## TlIn3ZrTe4 (thallium indium zirconium telluride) (P-1, #2)
HSE06 results
remark: doubtful: it includes the strain energy of another functional's geometry
formation energy referenced to the C2/m phases of Tl4ZrTe4 and In4ZrTe4: -3.206 meV per atom